Task: estimate the DFT-r2SCAN result for Be<sub>5</sub>Pt (F-43m) (at 300 K).
Answer: frequency below which phonons contribute 50% of κ<sub>L</sub> 97 1/cm and frequency below which phonons contribute 90% of κ<sub>L</sub> 452 1/cm

Q: What does DFT-r2SCAN give for OsSm<sub>2</sub>LiO<sub>6</sub> (P2<sub>1</sub>/c) (at 300 K)?
A: The frequency below which phonons contribute 50% of κ<sub>L</sub> is 50 1/cm and the frequency below which phonons contribute 90% of κ<sub>L</sub> is 128 1/cm.

Q: What does r2SCAN+rVV10 give for delta-Sb<sub>2</sub>Te (at 600 K) (remark: Its ground state's k-mesh showed a gap that its calculated bands lack, so these runs had an insulator's smearing and k-points, and their numbers may be far off)?
A: The frequency below which phonons contribute 50% of κ<sub>L</sub> is 45 1/cm and the frequency below which phonons contribute 90% of κ<sub>L</sub> is 85 1/cm.

Task: estimate the DFT-r2SCAN result for uranium nitride chloride (UNCl) (P4/nmm) (at 300 K).
Answer: frequency below which phonons contribute 50% of κ<sub>L</sub> 80 1/cm and frequency below which phonons contribute 90% of κ<sub>L</sub> 413 1/cm

Q: What does r2SCAN+U give for VInMgO<sub>4</sub> (P4<sub>1</sub>22) (at 300 K)?
A: The frequency below which phonons contribute 50% of κ<sub>L</sub> is 70 1/cm and the frequency below which phonons contribute 90% of κ<sub>L</sub> is 177 1/cm.

Q: What does DFT-r2SCAN give for Tb<sub>2</sub>CuS<sub>2</sub>O<sub>14</sub>Te<sub>2</sub> (P-1) (at 600 K)?
A: The frequency below which phonons contribute 50% of κ<sub>L</sub> is 45 1/cm and the frequency below which phonons contribute 90% of κ<sub>L</sub> is 318 1/cm.

Task: estimate the DFT-r2SCAN result for MgTe<sub>2</sub>O<sub>5</sub> (Pbcn) (at 300 K).
Answer: frequency below which phonons contribute 50% of κ<sub>L</sub> 44 1/cm and frequency below which phonons contribute 90% of κ<sub>L</sub> 179 1/cm

Q: What does DFT-r2SCAN give for cubic indium germanate (at 300 K)?
A: The frequency below which phonons contribute 50% of κ<sub>L</sub> is 79 1/cm and the frequency below which phonons contribute 90% of κ<sub>L</sub> is 374 1/cm.

Q: What does r2SCAN+rVV10 give for BiCeOS<sub>2</sub> (P4/nmm) (at 300 K)?
A: The frequency below which phonons contribute 50% of κ<sub>L</sub> is 88 1/cm and the frequency below which phonons contribute 90% of κ<sub>L</sub> is 332 1/cm.

Task: estimate the DFT-r2SCAN result for AlGaZnSe<sub>4</sub> (I-4) (at 600 K).
Answer: frequency below which phonons contribute 50% of κ<sub>L</sub> 44 1/cm and frequency below which phonons contribute 90% of κ<sub>L</sub> 85 1/cm

Task: estimate the DFT-r2SCAN result for NbCa<sub>2</sub>O<sub>3</sub>N (Cmc2<sub>1</sub>) (at 600 K).
Answer: frequency below which phonons contribute 50% of κ<sub>L</sub> 71 1/cm and frequency below which phonons contribute 90% of κ<sub>L</sub> 316 1/cm

Task: estimate the DFT-r2SCAN result for VTi<sub>7</sub>N<sub>8</sub> (Fm-3m) (at 300 K).
Answer: frequency below which phonons contribute 50% of κ<sub>L</sub> 149 1/cm and frequency below which phonons contribute 90% of κ<sub>L</sub> 196 1/cm

Q: What does r2SCAN+rVV10 give for Ba2SeF2 (I4/mmm) (at 600 K)?
A: The frequency below which phonons contribute 50% of κ<sub>L</sub> is 57 1/cm and the frequency below which phonons contribute 90% of κ<sub>L</sub> is 225 1/cm.

Task: estimate the r2SCAN+U result for MgNi2F6 (P-31m) (at 600 K).
Answer: frequency below which phonons contribute 50% of κ<sub>L</sub> 97 1/cm and frequency below which phonons contribute 90% of κ<sub>L</sub> 269 1/cm

Task: estimate the DFT-r2SCAN result for Pd<sub>4</sub>Se (P-42<sub>1</sub>c) (at 300 K).
Answer: frequency below which phonons contribute 50% of κ<sub>L</sub> 41 1/cm and frequency below which phonons contribute 90% of κ<sub>L</sub> 115 1/cm

Task: estimate the r2SCAN+rVV10 result for Cu2MnSiTe4 (I-42m) (at 300 K).
Answer: frequency below which phonons contribute 50% of κ<sub>L</sub> 30 1/cm and frequency below which phonons contribute 90% of κ<sub>L</sub> 72 1/cm

Q: What does DFT-r2SCAN give for Zr<sub>3</sub>O<sub>3</sub>N<sub>2</sub> (Cmc2<sub>1</sub>) (at 300 K)?
A: The frequency below which phonons contribute 50% of κ<sub>L</sub> is 69 1/cm and the frequency below which phonons contribute 90% of κ<sub>L</sub> is 214 1/cm.

Task: estimate the DFT-r2SCAN result for CaGeIrO6 (P-31c) (at 600 K).
Answer: frequency below which phonons contribute 50% of κ<sub>L</sub> 74 1/cm and frequency below which phonons contribute 90% of κ<sub>L</sub> 148 1/cm

Task: estimate the DFT-r2SCAN result for SnHfSr<sub>2</sub>O<sub>6</sub> (P2<sub>1</sub>/c) (at 600 K).
Answer: frequency below which phonons contribute 50% of κ<sub>L</sub> 68 1/cm and frequency below which phonons contribute 90% of κ<sub>L</sub> 312 1/cm

Q: What does DFT-r2SCAN give for BaB<sub>2</sub>S<sub>4</sub> (Cc) (at 300 K)?
A: The frequency below which phonons contribute 50% of κ<sub>L</sub> is 38 1/cm and the frequency below which phonons contribute 90% of κ<sub>L</sub> is 334 1/cm.

Q: What does DFT-r2SCAN give for Ag2PdPt3S8 (P2/m) (at 300 K)?
A: The frequency below which phonons contribute 50% of κ<sub>L</sub> is 36 1/cm and the frequency below which phonons contribute 90% of κ<sub>L</sub> is 130 1/cm.

Q: What does DFT-r2SCAN give for rhombohedral gadolinium oxyfluoride (at 300 K)?
A: The frequency below which phonons contribute 50% of κ<sub>L</sub> is 68 1/cm and the frequency below which phonons contribute 90% of κ<sub>L</sub> is 183 1/cm.

Task: estimate the DFT-r2SCAN result for Ca2LuNbO6 (P21/c) (at 300 K).
Answer: frequency below which phonons contribute 50% of κ<sub>L</sub> 59 1/cm and frequency below which phonons contribute 90% of κ<sub>L</sub> 218 1/cm

Q: What does r2SCAN+rVV10 give for InNa<sub>3</sub>Cl<sub>6</sub> (P-31c) (at 300 K)?
A: The frequency below which phonons contribute 50% of κ<sub>L</sub> is 28 1/cm and the frequency below which phonons contribute 90% of κ<sub>L</sub> is 112 1/cm.